Zn5STe4 [Imm2], (100) surface, 4.2 Å film by vdW-DF2 -> electron affinity χ 3.62 eV
orthorhombic strontium zinc oxide (Sr2Zn3O5) [Immm, #71], (010) surface, 4.2 Å film by HSE12s -> electron affinity χ 2.40 eV
monoclinic CsC2N5(001) surface [C2/c, #15], 12.0 Å film by DFT-PBEsol -> electron affinity χ 2.32 eV
BaGaGeH [P3m1], (11-20) surface, 4.3 Å film by DFT (LDA) -> electron affinity χ 2.84 eV
InGeS3, sheet by DFT-r2SCAN -> electron affinity χ 4.46 eV
SrAl2Te4 [I422], (100) surface, 4.1 Å film by DFT-HSE06 -> electron affinity χ 2.95 eV
orthorhombic potassium platinum arsenide (K2PtAs2) [Cmcm, #63], (100) surface, 12.6 Å film by DFT-HSE06 -> electron affinity χ 2.01 eV
delta-LiAlO2(110) surface, 5.5 Å film by DFT-PBEsol -> electron affinity χ 2.19 eV
Ba4CaTe5, (11-20) film, about 10 Å thick ({110} on the underlying cubic axes), with Sr for the outermost Ba by DFT-PBEsol -> electron affinity χ 2.81 eV
trigonal ZnB2C8N8 [P-3m1, #164], two-dimensional structure, 1 layer by r2SCAN+D4 -> electron affinity χ 4.38 eV
tetragonal cesium vanadium fluoride (Cs2VF4) [I4/mmm, #139], (001) surface, 7.3 Å film by DFT-HSE06 (remark: not the ground state) -> electron affinity χ 0.43 eV
triclinic zinc titanium oxide (ZnTiO3) [P-1, #2], (100) surface, 9.9 Å film by DFT-PBEsol -> electron affinity χ 3.42 eV
rhombohedral Rb4SSe(11-20) surface [R-3m, #166], 11.0 Å film by DFT-HSE06 -> electron affinity χ 1.41 eV
Te2As2Se, two-dimensional structure by DFT-r2SCAN -> electron affinity χ 4.11 eV
monoclinic Pb6Se5Te(010) surface [C2/m, #12], 13.1 Å film by DFT-r2SCAN -> electron affinity χ 3.54 eV
rhombohedral GeHfO3(11-20) surface [R3m, #160], 11.5 Å film by EV93 -> electron affinity χ 2.53 eV
orthorhombic TlCO2H(001) surface [Pnna, #52], 8.7 Å film by GAM -> electron affinity χ 3.10 eV
triclinic Sb2SeTe2 [P-1, #2], two-dimensional structure, 1 layer by r2SCAN+D3(BJ) -> electron affinity χ 4.34 eV
tin zinc sulfide (SnZnS2), In substitutional on Zn (In_{Zn}) in a sheet, 1 in 8 by HSE12 (remark: doubtful) -> electron affinity χ 4.31 eV
rhombohedral CuBiSeTe [R-3m, #166], two-dimensional structure, 2 layers by DFT (LDA) -> electron affinity χ 4.84 eV
W2MoS4Te2, neutral S-site vacancy (V_{S}) (site 4 of 4) in a sheet, 27-atom cell by DFT (LDA) (remark: doubtful) -> electron affinity χ 4.09 eV
avogadrite (KBF4) [Pnma, #62], (100) surface, 8.6 Å film by r2SCAN+rVV10 -> electron affinity χ 0.35 eV
monoclinic NaTmS2O8(010) surface [P2_1/m, #11], 6.9 Å film by DFT-PBEsol -> electron affinity χ 6.75 eV
rhombohedral Po2Bi2S [R-3m, #166], two-dimensional structure, 2 layers by HSEsol -> electron affinity χ 4.47 eV